Calculated properties

We ran PBE0-D3(BJ)/SMD//B3LYP-D4 on the aqueous-phase HF attack that cleaves the Zr–O bond of the Zr-silicate model cluster Zr(OH)3-OSi(OH)3 (3 added explicit waters, c(etchant) = 1 mol/L, via initial addition of the new group to the metal) (remark: this method missed its lab check; the change with temperature is unreliable; the metal has fewer neighbors than in many solids, so may react far more easily than its film; the metal may hold too few waters; ωB97M-V's barriers on metals are below measured ones; forms with a further bridge, which can be much lower, were left out) and found that its log10 of the per-bond transition state theory rate in s⁻¹ at 80 °C in 1 M etchant is 5.5. When a Ga atom (with a share of the trapped electrons; neighbours O at 1.88, 1.90 and 1.94 Å; nearest metal Ga at 2.51 Å; 1.44 Å from the defect) at an O vacancy (charge 0; the missing O was bonded to 1 In and 3 Ga; nearest metals Ga at 1.4 Å, Ga at 1.5 Å, Ga at 2.4 Å, In at 2.4 Å and Ga at 3.2 Å) in amorphous In-Ga-Zn oxide (In:Ga:Zn = 1:3:2) is calculated with r²SCAN (remark: a learned potential made the glass), the change in atomic-sphere s occupancy Δn_s (same atom, with the defect minus without) is 0.07. We ran HSE06 on Rh on Ga's site in InGaZnO4 (space group P2/m) (with its cations ordered, net spin 1 μB at charge +1 and 2 μB at charge 0) and found that its total mass-weighted distortion ΔQ (+1/0) is 2.74 amu^½ Å and its maximum atomic displacement between charge states +1 and 0 is 0.27 Å. We ran r2SCAN+rVV10 on a 4-layer stack of InSe in AbbA CaaC AbbA BaaB stacking (stacking sequence read from the bottom up, capital letters denote anions) (remark: not checked against measurements) and found that its VBM relative to the vacuum level above (at 0.11 of the way from Γ to K) is -5.726 eV, its fraction of the VBM probability density in layer 1 from the bottom is 16 %, its fraction of the VBM probability density in layer 2 from the bottom is 37 %, its fraction of the VBM probability density in layer 3 from the bottom is 34 %, its fraction of the VBM probability density in layer 4 from the bottom is 14 % and its CBM energy at the Γ point referenced to the top-surface vacuum level is -4.545 eV. We ran r2SCAN on r2SCAN+rVV10 geometries on a Cl atom (in BCl2; bonded to B, and to Ni of the surface) of reacted BCl3 (split into BCl2 (on Ni and Si) and Cl (on Si)) on pristine (010) facet of Pnma NiSi (smallest lattice constant b) (coverage = 0.89/nm2) (remark: the thin slab distorts; the surface is metastable, as it has a lower form; other products may be lower) and found that its Q_Bader of Cl (ground state) is -0.64 e, its Cl Bader charge (core-hole state, incl. hole charge) is -0.06 e and its adsorbate Bader electron gain in the core-hole state (overstates charge transfer) is 0.81. When the recoil ejection of S from the surface of MoS2 monolayer (6.535 eV primary knock-on atom S in the topmost position, 3 S–Mo bonds to the slab, directed along the normal toward vacuum, 1.40 nm² cell, 0 K, one simulation) is calculated with r2SCAN molecular dynamics, the surface-normal KE of S (t = 8.77 fs) is 5.13 eV, the surface-normal KE of S (t = 19.62 fs) is 2.90 eV, the surface-normal KE of S (t = 35.22 fs) is 1.08 eV, the surface-normal KE of S (t = 55.25 fs) is 0.63 eV and the surface-normal KE of S (t = 84.97 fs) is 0.43 eV. We ran r2SCAN+rVV10 on free-standing monolayer h-BN with a four-atom hole (one N and its three neighbours) whose 6 rim atoms are O-substituted, plus one adsorbed Fe atom (at its adsorption site) (remark: this method missed its lab check) and found that its absolute out-of-plane displacement from the sheet mid-plane is 1.56 Å. When an isolated pair of neutral Mg and Sn atoms (lowest electronic state found, head-on collision, by centre-of-mass energy) is calculated with scalar-relativistic PBE0 (remark: not checked against measurements), the distance of closest approach at 1000 eV is 0.523 Å and the distance of closest approach at 3000 eV is 0.3522 Å. When a Nb substitutional on Zn (NbZn) in wurtzite zinc(II) oxide (space group P63mc, No. 186) (charge +3, atom: Zn with 3 O at 1.90 Å, 5.4 Å from the defect) is calculated with r2SCAN ΔSCF (remark: such values missed their lab check, which had only other elements), the ΔBE(Zn 2p) vs. defect-free bulk is 1.65 eV, the initial-state Zn 2p binding-energy shift with respect to the pristine crystal is 1.82 eV and the final-state contribution to the Zn 2p core-level shift relative to the perfect crystal is -0.17 eV. When cleavage through a sheet of Sn on Si sites in the (111) plane of Si (space group Fd-3m) (1.95 Sn per nm² or 1 per 4 primitive cells of the plane, neutral cell, cut between atomic planes 2.36 Å apart) is calculated with r²SCAN, the unrelaxed separation energy at an opening displacement of 2.2 Å is 2.933 J m-2 and the unrelaxed cleavage energy at full separation is 3.074 J m-2. We ran r2SCAN+rVV10//rev-vdW-DF2 on an adlayer of NO on Al/Ir-terminated IrAl(110) (1.02 nm² cell) (remark: not checked against measurements; at best metastable in rev-vdW-DF2; may be too high, as it was run without spin) and found that its integral adsorption energy per adsorbate at 13.7 nm⁻² (negative if bound) is -1.18 eV. When the fourth intermediate in the aqueous cleavage of the Si-N bond of Si(NH2)2F-NHSiH3 (a cluster model of silicon nitride) by HCl (3 further explicit waters, etchant at 1 mol/L, its parts already together, associative path; at this point: adduct) is calculated with B3LYP-D4/C-PCM, the d(Si–N) for the bond to the leaving group is 1.967 Å. We ran scalar-relativistic r2SCAN on the isolated neutral Te–Ba diatomic system (most stable electronic state found within the spin-unrestricted approach) and found that its 2M_S at R = 1.6 Å is 2, its 2M_S at R = 1.8 Å is 2, its 2M_S at R = 2 Å is 0.00, its 2M_S at R = 2.2 Å is 0.00, its 2M_S at R = 2.4 Å is 0.00 and its 2M_S at R = 2.6 Å is 0.00. When an H atom (neighbours Ga at 1.69 Å (which has 4 O), Ga at 1.93 Å (3 O), Ga at 2.06 Å (3 O); nearest O at 2.42 and 2.46 Å) at an O vacancy holding one H (charge 0; as H on metal; the missing O was bonded to 3 Ga; nearest metals Ga at 1.6 Å, Ga at 1.8 Å, Ga at 2.0 Å, Ga at 3.2 Å and Ga at 3.4 Å) in glassy Ga2O3 is calculated with r²SCAN (remark: not checked against measurements; a learned potential made the glass; this form is never the stable one in HSE06), the isotropic hyperfine coupling a_iso(¹H) is 147 MHz, the principal ¹H hyperfine coupling constant of least magnitude is 133 MHz, the middle eigenvalue of the ¹H hyperfine matrix (ordered by magnitude) is 135 MHz and the largest-magnitude eigenvalue of the ¹H hyperfine matrix is 171 MHz. We ran r2SCAN + Boltzmann transport with electron-phonon scattering on L21 HfNi2Sn (remark: this method missed its lab check on Hall coefficients for a constant mean free path) and found that its ordinary low-field Hall coefficient R_H at 295 K (negative for electrons) is 3.20 ×10⁻¹⁰ m³/C and its lattice-scattering-limited Hall mobility at 295 K is 8.6 cm²/Vs. We ran optB88-vdW//rev-vdW-DF2 on W(CH3C(CH2)(CH3)N)((CH3)3CN) adsorbed on W(110) (remark: the same calculation in rev-vdW-DF2 missed its lab check; a ligand is bound by another atom than usual) and found that its formation energy relative to W(s), CH4(g), NH3(g) and H2(g) is 3.06 eV. We ran ωB97M-V//ωB97X-D3(BJ) on gaseous MoCl5(OH) (name: pentachloro(hydroxo)molybdenum) and found that its Cl 3p contribution to the hole orbital after ionisation without geometry relaxation is 97 % and its RMS radius of the orbital vacated by vertical ionization is 1.9 Å. We ran r2SCAN with spin–orbit coupling on Li2MgTl (space group Fm-3m, No. 225) (after r2SCAN structural relaxation) and found that its ⟨v_F⟩ is 9.94 ×10⁵ m/s. We ran HSE06 on r2SCAN geometries on a Ga atom (neighbours O at 1.81, 1.84 and 1.86 Å; nearest metal Ga at 2.73 Å; 1.86 Å from the defect) with the most spin in its sphere at an O vacancy holding one H (charge 0; as H on metal; the missing O was bonded to 2 Ga and 1 Zn; nearest metals Ga at 1.8 Å, Ga at 2.0 Å, Zn at 2.4 Å, Ga at 3.1 Å and Ga at 3.1 Å) in amorphous Ga-Zn oxide (Ga:Zn = 5:1) (remark: a learned potential made the glass; this form is never the stable one in HSE06) and found that its atomic s spin population ρ_s in the PAW sphere is 0.053 electrons, its p-electron spin moment of the atom within its PAW sphere is 0.094 electrons and its d spin density integrated over the atom's PAW sphere is 0.019 electrons. We ran DD-PBE0 on one F atom replacing one O atom in amorphous In-Ga-Zn oxide (In:Ga:Zn atomic ratio 2:2:1) (O site originally coordinated by two Ga at 1.83 and 1.87 Å and one In at 2.19 Å) (remark: a learned potential made the glass; not checked against measurements; one site in one model) and found that its trap depth E_c − E_t (1+/1-) is -0.20 eV. When anatase TiO2 ((112) film at 0% biaxial strain, space group I41/amd, the ideal anatase cell's axes a ≤ b) is calculated with r2SCAN+rVV10 (remark: this method missed its lab check; r2SCAN+rVV10 missed a lab check of how strain shifts anatase's soft mode), the ω_soft (E ∥ a) is 239 1/cm, the soft-mode frequency ω_s in the b direction is 239 1/cm, the soft-mode frequency along the c axis is 340 1/cm, the proportion of the ionic dielectric response along a arising from the soft phonon is 0.41, the proportion of the ionic dielectric response along b arising from the soft phonon is 0.41 and the relative contribution of the soft mode to the lattice dielectric constant along c is 1. We ran PBEsol + Landauer transport on the C11b MoSi2(110)/TaN(111)/C11b MoSi2(110) junction with 11 atomic layers of Ta-terminated rock-salt TaN (written from the bottom layer up, lattice-matched with 3:7:3 surface cells, strains up to 3.3%, close-packed rows misoriented by 19° at the lower interface and 19° at the upper) (remark: the same calculation in r2SCAN missed its lab check on sharp joins of pure metals; an idealized interface; sensitive to the cell, as the crystal has few channels; a lower structure may exist) and found that its RA product is 12.7 fΩ m², its electron reflection coefficient R (mean) is 61.1 % and its G/A (Landauer) is 0.04820 ×10¹⁵ S/m². When the initial uptake of MoCl5 after the inhibitor acetylacetone (enol) (100 Pa; a full layer wherever it stays) on bare TiN(100) vs. a-SiO2, σ(OH) = 4.1 nm⁻² (precursor supplied at 10 Pa) is calculated with transition-state theory on r2SCAN+rVV10 (no better than guessing on published processes) (remark: this method missed its lab check on sticking probabilities; first steps on ideal surfaces, not a film's selectivity; one patch of a glass that a learned potential made; the limits are for a further step that takes 1 s or no time; the slab has a lower form; this approach missed its lab check on selectivity; uptake on SiO2 may be too low; uptake on TiN(100) may be too high), the lower bound of log10 of the TiN(100)-to-SiO2 uptake-rate ratio at 550 °C is -4.1 and the upper-bound log10 uptake-rate ratio TiN(100)/SiO2 at 550 °C is 2.2. When the gas-phase reaction AlMe2Et → AlHMe2 + C2H4 is calculated with ωB97M(2)//PBE0-D3(BJ) (remark: not checked against measurements), the ΔH_rxn at 298 K is 120.0 kJ mol⁻¹.